Computed values

compound	system	functional	remark	result
gas-phase dissociative electron attachment e⁻ + MeCH=NH → CH3CNH⁻ + H	parent molecule: ethanimine	B2GP-PLYP-D3(BJ)//ωB97X-D3(BJ)	not checked against measurements	thermochemical threshold energy at 0 K 3.58 eV
wurtzite Al0.67Sc0.33N with In on 2.08% of the cation sites	stress-free, one quasi-random Al31Sc16InN48 cell	r²SCAN+rVV10	-	mean Born effective charge of N (perpendicular to c) -2.76 e; mean Born effective charge of N (along c) -2.93 e